compound & symmetry & case & functional & remark & result & experiment \\
\hline
La2Se3 & R-3c & - & DD-RSH-CAM & - & computed width of the largest electronic gap close to EF 3.395 eV; computed electronic gap between occupied and empty levels 3.395 eV & La2Se3 (I-43d): band gap 2.3 eV \\
Pb7S2Se2Te3(1 0 0) surface & P-1 & thickness t = 8.9 Å & r2SCAN+rVV10 & - & E_surf 0.5 J m-2 & - \\
ZrTi4Ir & C2/m & (010) surface, 9.0 Å film & GGA-PBEsol & - & D(E) averaged from about 0.2 eV below to about 0.2 eV above EF 1.401 states/eV per atom & - \\
Y2RuFe3(10-10) surface & P6_3/mmc & thickness t = 8.7 Å & HSE & - & D(E) averaged from about 0.2 eV below to about 0.2 eV above EF 0.477 states/eV per atom; spin polarization around the Fermi energy -22.01 %; largest atomic spin magnetic moment 3.165 μB & - \\
Cd3Zn2S5 & Imm2 & neutral cadmium vacancy (site 1 of 2), 30-atom host supercell, chemical potentials taken from the elemental phases & r2SCAN+D3(BJ) & - & E_form 4.5 eV & - \\
L11 PtCu & R-3m & - & LDA & - & D(E) averaged from about 0.4 eV below to about 0.4 eV above EF 0.534 states/eV per atom & - \\
Mo4MnB2Si & Fmmm & rhenium at the molybdenum position, 1 in every 16 substituted & GGA-PBEsol & not the ground state & a 8.293 Å; cell parameter along the b axis 8.288 Å; unit-cell edge length c 11.01 Å; average distance from the dopant site to its 3 nearest neighbors 2.261 Å; change in average atomic volume -0.293 % & - \\
InGa5S6 & P3m1 & germanium at the indium position, 1 in every 4 substituted & LDA & doubtful: the moment doesn't fit the electron count, so bands are partly filled on this k-mesh & net spin magnetisation per cell 0.555 μB; largest atomic spin magnetic moment 0.166 μB & - \\